{"compound": "reaction HCOOH* → CHOH* + O* on Ru(0001) precovered with 1.3 COD per nm²", "system": "1.59 nm² cell, cod: 1,5-cyclooctadiene", "method": "harmonic transition-state theory on RPBE//rev-vdW-DF2", "remark": "an adsorbed state may be short-lived", "log10 of the backward rate constant in s⁻¹ (300 °C, per site at unit coverages)": 5.0}